First-principles data

PBE0-D3(BJ)//ωB97X-D3(BJ) gives the gas-phase dissociation HfI(NMe2) → Hf(NMe2) + I (remark: not checked against measurements; includes a large, rough spin-orbit shift) a D_0 of 3.72 eV.

ωB97M-V//ωB97X-D3(BJ) predicts that the gas-phase bond fission of RuF3(NH2) yielding RuF2(NH2) + F (remark: not checked against measurements; a ground state's spin is unsure) has a D_0 of 3.33 eV.

CCSD(T)//ωB97X-D3(BJ) gives the gas-phase bond fission of CH2FCl yielding CH2Cl + F (remark: not checked against measurements) a D_0 of 4.66 eV.

r2SCAN-D4//ωB97X-D3(BJ) gives the gas-phase bond fission of BiCl2 yielding BiCl + Cl (remark: not checked against measurements) a D_0 of 2.81 eV.